| compound | space group | theory | energy of mixing from InSb and InAs in the F-43m structure [meV/atom] |
|---|---|---|---|
| In4SbAs3 | P-43m | revPBE | 17.07 |
| In4Sb3As | P-43m | DFT (PBE) | 14.83 |